Calculated properties

Crystal  Symmetry  System  Theory  Remark  Highest optical phonon frequency at Γ [1/cm]
CaPt2AlSi  P4/nmm  -  r²SCAN  without LO-TO splitting  358
WPt5  P4/mmm  -  r²SCAN  without LO-TO splitting  185
Ca2Zr2S3O3  Fmm2  -  PET-OMat-S (machine-learned potential)  without LO-TO splitting  687
Zr2Pt3  Cmcm  -  PET-MAD-S 1.6 (machine-learned potential)  without LO-TO splitting  210
C7H10NO5P  P-1  pressure: 2 GPa  PET-OMAD-S+D3(BJ) (machine-learned potential)  without LO-TO splitting  3156
ZrCr3Al2C2  P3m1  -  HSE06  without LO-TO splitting  702
SrIn2CdCl6  R3  -  PBEsol  without LO-TO splitting  257
CdPtPd2  P4/mmm  -  PBEsol  without LO-TO splitting  206
lithium metaarsenite  P4/nmm  -  MACE-MPA-0+D3(BJ) (machine-learned potential)  without LO-TO splitting  840
SnHg2Zn2Se5  R3m  -  PET-OMat-S (machine-learned potential)  without LO-TO splitting  197
BaPbSn2O6  Pmm2  -  SevenNet-l3i5 (machine-learned potential)  without LO-TO splitting  633
CaAuF5  P-1  -  PBE0+SOC  without LO-TO splitting  624